Formula, Case, Method, Remark, Result
Ti(CH3)2(NH3)Cp2 adsorbed on N/Ti-terminated TiN(100), -, optB88-vdW//rev-vdW-DF2, the same calculation in rev-vdW-DF2 missed its lab check, formation energy w.r.t. Ti(s) + CH4(g) + NH3(g) + H2(g) 10.09 eV
otherwise hydrogen-terminated Si(110) surface, "reaction PCl3(g) → PCl2* + Cl* (dissociative adsorption) at two bonded surface atoms (bare Si and bare Si), surface cell area 1.25 nm²", HSE06-D3(BJ)//r2SCAN+rVV10 with a ωB97M-V cluster correction, not checked against measurements, "energy of adsorption before reaction, with negative values for bound states -0.63 eV; reaction energy from separated reactants to product -3.21 eV"
F transfer from adsorbed SiFI to the Ni/Si-terminated NiSi(010) surface (unit cell with b < a < c) to give SiI* and F*, -, r2SCAN+rVV10//rev-vdW-DF2, not checked against measurements, reaction energy with each species adsorbed separately -0.17 eV
dissociative attachment process e + H2NO → H + HNO⁻ in the gas phase, -, CCSD(T)//ωB97X-D3(BJ), not checked against measurements, thermochemical threshold at 0 K 2.31 eV
gas-phase reaction InBr3(NMe3) → InBr3 + NMe3, -, a collision-limit estimate on r2SCAN-D4//PBE0-D3(BJ), not checked against measurements, upper-limit estimate of log10(k_∞ / s⁻¹) at T = 200 °C 3.7; upper-limit estimate of log10(k_∞ / s⁻¹) at T = 300 °C 6.3; upper-limit estimate of log10(k_∞ / s⁻¹) at T = 400 °C 8.2
amorphous phase of In-Ga-Zn-O with 3:1:2 cation stoichiometry, "H atom (neighbours Zn at 1.75 Å (which has 4 O), Zn at 1.90 Å (4 O); nearest O at 2.20 and 2.38 Å) with the most spin in its sphere at interstitial H (charge 0; as H on metal; nearest metals Zn at 1.7 Å, Zn at 1.9 Å, In at 2.7 Å, Ga at 3.1 Å and In at 3.3 Å)", LAK on r2SCAN geometries, a learned potential made the glass; the structure isn't a minimum in HSE06; this form is never the stable one in HSE06, ¹H isotropic hyperfine coupling constant 817 MHz; smallest-magnitude principal value of the ¹H hyperfine tensor 814 MHz; principal hyperfine parameter A_ii of ¹H (second largest in magnitude) 818 MHz; principal value of A(¹H) with the largest magnitude 820 MHz
CH3CHCH_ads → CH2CHCH_ads + H_ads on silicon-terminated TiSi2(111) with the C54 structure, -, harmonic transition-state theory on r2SCAN+rVV10//rev-vdW-DF2, the same calculation in rev-vdW-DF2 missed its lab check on barriers, "log10 k_f(200 °C) in s⁻¹ -0.4; log10 k_f(300 °C) in s⁻¹ 1.8; log10 k_f(400 °C) in s⁻¹ 3.5; 300 °C reverse rate constant per site at unit coverages, log10(k/s⁻¹) 3.0"
Fe_Ti–V_O pair at a (100)-oriented 180° domain wall of tetragonal PbTiO3, "a and b fixed to the SrTiO3 lattice, charge state +1, defect pair at (0.5, 0.5, 0.5) and (0.5, 0, 0.5) in the nonpolar parent cell, wall area 65 Å² per pair, wall kept planar during motion", LDA on r2SCAN+rVV10 geometries, not checked against measurements; may not be converged with the cell's length, total barrier to moving the same area of domain wall with no defect present 0.360 eV
Σ13 [-111] STGB with a (431) boundary plane in FCC Rh, -, r2SCAN meta-GGA, not checked against measurements; the work of separation may be too high, W_sep 3.79 J/m^2
amorphous phase of In-Ga-Zn-O with 2:2:1 cation stoichiometry, "In atom (bonded to 5 O; to 4 O without the defect; 2.64 Å from the defect) at interstitial H (charge -1; as a hydroxyl; nearest metals In at 2.6 Å, In at 2.6 Å, In at 2.7 Å, Ga at 2.8 Å and In at 2.8 Å)", HSE06 on r2SCAN geometries, "such values missed their lab check, which had only other elements; a learned potential made the glass; it may ionize in a larger cell; metals trap two of the electrons, and in HSE06 such forms are almost never as stable as charge +1", quadrupole coupling constant C_Q of ¹¹⁵In -340 MHz
amorphous HfO2 surface bearing 6.7 OH groups per nm², "inhibitor layer of pinacolborane (bound by HBpin + H* → BC6H12O2* + H2), 1.19 nm² supercell, coverage of 0.8 molecules/nm²", r2SCAN+rVV10, one patch of a glass that a learned potential made; sensitive to the site, "projected vdW area of the molecules per unit surface area, overlaps counted once 0.31; largest opening diameter 8.3 Å; average height of each molecule's highest atom above the surface 4.0 Å"
the gas-phase dissociative electron attachment e⁻ + MoCp(CO)3 → MoCp(CO)2⁻ + CO, -, PBE0-D3(BJ)//ωB97X-D3(BJ), not checked against measurements, thermochemical threshold at 0 K 0.62 eV
pristine Ru(0001) against a methylated amorphous SiO2 model of SiOCH bearing 2.8 Si-CH3 and 1.4 OH groups per nm², "initial uptake of tricarbonyl(trimethylenemethane)ruthenium after the inhibitor iodoethane (100 Pa; a full layer wherever it stays), precursor gas at 10 Pa", transition-state theory on r2SCAN+rVV10 (no better than guessing on published processes), "this method missed its lab check on sticking probabilities; first steps on ideal surfaces, not a film's selectivity; one patch of a glass that a learned potential made; the slab may have a lower form; this approach missed its lab check on selectivity; uptake on Ru(0001) is rough; uptake on SiOCH may be too low", log10 of the relative uptake rate on Ru(0001) versus SiOCH at 150 °C -0.6
"amorphous Si36N22C28H54 (SiCN:H, [H] = 39 at.%)", "reaction Si-C + HBr → Si-Br + H-C of one molecule with one Si-C bond, at one 1.87 Å bond picked for a low product, with the attacked Si bonded to 1 H, 1 N and 2 C, and the leaving C to 4 Si at angles of 104°, 108° and 129° to the bond, with the molecule beside it, before it reacts", r2SCAN+rVV10, the glass is a bond-switching model, Bader atomic charge Q of the attacked silicon centre 2.83 e; QTAIM charge of the leaving C atom -2.82 e; Bader charge of the bromine from the molecule -0.17 e; Bader charge on the transferred H atom 0.16 e
the reaction SiHOCH(CH2N(CH3)2)(CH3)* → SiOCH(CH2N(CH3)2)(CH3)* + H* on Ni-terminated δ-Ni2Si(100) (axes b < a < c), -, harmonic transition-state theory on optB88-vdW//rev-vdW-DF2, "the same calculation in rev-vdW-DF2 missed its lab check on barriers; no saddle, as the path falls straight to the products", "log10 k_f(200 °C) in s⁻¹ 9.0; log10 k_f(300 °C) in s⁻¹ 9.7; log10 k_f(400 °C) in s⁻¹ 10.3; 300 °C reverse rate constant per site at unit coverages, log10(k/s⁻¹) 10.2"
[Ba(OH)2(H2O)6]⁰(aq), "SAP geometry, singlet spin state", ωB97M-V/SMD//B3LYP-D4 with 12 explicit outer waters, -, net IAO charge on the outer-sphere waters 0.05 e